crystal & case & functional & remark & log10 of the defect diffusion coefficient in cm²/s for charge state +1 at 100 °C & log10 of the defect diffusion coefficient in cm²/s for charge state +1 at 200 °C & log10 of the defect diffusion coefficient in cm²/s for charge state +1 at 300 °C & log10 of the defect diffusion coefficient in cm²/s for charge state +1 at 400 °C \\
\hline
hydrogen interstitial in a-InGaZnO$_{4}$ & model 2 (168 atoms/cell) & HSE06 (relaxed in HSE06) + transition-state theory with r2SCAN prefactors & a learned potential made the glass; the activation energy is too high, to judge by measurements & -16.7 & -13.5 & -11.5 & -10.1 \\